{"formula": "a-InGaZnO (In:Ga:Zn = 1:3:2)", "case": "O atom (bonded to 1 Ga and 2 Zn; 3.50 Å from the defect) at an O vacancy holding one H (charge -1; as H on metal; the missing O was bonded to 2 Ga and 1 Zn; nearest metals Ga at 1.5 Å, Ga at 1.6 Å, Zn at 2.0 Å, Ga at 3.5 Å and Zn at 3.5 Å)", "xc": "HSE06 on r²SCAN geometries", "remark": "such values missed their lab check; a learned potential made the glass; metals trap two of the electrons, and in HSE06 such forms are almost never as stable as charge +1", "¹⁷O NMR quadrupolar coupling parameter C_Q [MHz]": 4.70}
{"formula": "a-InGaZnO (In:Ga:Zn = 1:4:1)", "case": "O atom (bonded to 2 In and 1 Ga; 3.91 Å from the defect) at an O vacancy (charge 0; the missing O was bonded to 3 In and 1 Ga; nearest metals Ga at 1.6 Å, In at 1.8 Å, In at 2.6 Å, In at 2.7 Å and Ga at 3.2 Å)", "xc": "LAK on r²SCAN geometries", "remark": "such values missed their lab check; a learned potential made the glass", "¹⁷O NMR quadrupolar coupling parameter C_Q [MHz]": 3.58}
{"formula": "a-InGaZnO (In:Ga:Zn = 3:1:1)", "case": "O atom (bonded to 4 In; 3.35 Å from the defect) at interstitial H (charge -1; as a hydroxyl; nearest metals Zn at 2.6 Å, In at 2.9 Å, In at 2.9 Å, Ga at 3.0 Å and In at 3.1 Å)", "xc": "LAK on r²SCAN geometries", "remark": "such values missed their lab check; a learned potential made the glass; it may ionize in a larger cell; metals trap two of the electrons, and in HSE06 such forms are almost never as stable as charge +1", "¹⁷O NMR quadrupolar coupling parameter C_Q [MHz]": 2.04}
{"formula": "a-InZnO (In:Zn = 5:1)", "case": "O atom (bonded to 4 In; to 3 In without the defect; 3.33 Å from the defect) at an O vacancy (charge 0; the missing O was bonded to 2 In and 1 Zn; nearest metals Zn at 1.7 Å, In at 2.1 Å, In at 2.5 Å, Zn at 2.7 Å and In at 3.0 Å)", "xc": "LAK on r²SCAN geometries", "remark": "such values missed their lab check; a learned potential made the glass; it may ionize in a larger cell", "¹⁷O NMR quadrupolar coupling parameter C_Q [MHz]": -2.54}
{"formula": "non-crystalline In2O3", "case": "O atom (bonded to 4 In; 2.98 Å from the defect) at an O vacancy (charge 0; the missing O was bonded to 4 In; nearest metals In at 1.9 Å, In at 2.1 Å, In at 2.3 Å, In at 2.8 Å and In at 3.9 Å)", "xc": "LAK on r²SCAN geometries", "remark": "such values missed their lab check; a learned potential made the glass; the structure isn't a minimum in HSE06; it may ionize in a larger cell", "¹⁷O NMR quadrupolar coupling parameter C_Q [MHz]": 4.66}
{"formula": "a-InGaZnO (In:Ga:Zn = 2:1:2)", "case": "O atom (bonded to 1 In, 1 Ga and 2 Zn; 3.52 Å from the defect) at interstitial H (charge -1; as a hydroxyl; nearest metals Zn at 2.6 Å, Zn at 2.7 Å, In at 2.7 Å, Ga at 3.0 Å and Zn at 3.2 Å)", "xc": "LAK on r²SCAN geometries", "remark": "such values missed their lab check; a learned potential made the glass; it may ionize in a larger cell; metals trap two of the electrons, and in HSE06 such forms are almost never as stable as charge +1; includes a lasting rearrangement of the glass", "¹⁷O NMR quadrupolar coupling parameter C_Q [MHz]": -2.87}
{"formula": "a-InZnO (In:Zn = 2:1)", "case": "O atom (bonded to 2 In and 2 Zn; 2.97 Å from the defect) at interstitial H (charge -1; as H on metal; nearest metals In at 1.8 Å, Zn at 2.2 Å, Zn at 2.5 Å, In at 2.7 Å and In at 3.0 Å)", "xc": "LAK on r²SCAN geometries", "remark": "such values missed their lab check; a learned potential made the glass; usually not the lowest form at this charge; includes a lasting rearrangement of the glass", "¹⁷O NMR quadrupolar coupling parameter C_Q [MHz]": 1.15}
{"formula": "amorphous In-Ga oxide (In:Ga = 3:1)", "case": "O atom (bonded to 3 In and 1 Ga; 3.33 Å from the defect) at interstitial H (charge -1; as a hydroxyl; nearest metals In at 2.6 Å, In at 2.6 Å, In at 2.7 Å, In at 2.7 Å and In at 3.1 Å)", "xc": "r2SCAN meta-GGA", "remark": "such values missed their lab check; a learned potential made the glass; metals trap two of the electrons, and in HSE06 such forms are almost never as stable as charge +1; includes a lasting rearrangement of the glass", "¹⁷O NMR quadrupolar coupling parameter C_Q [MHz]": 2.09, "quadrupolar asymmetry": 0.71}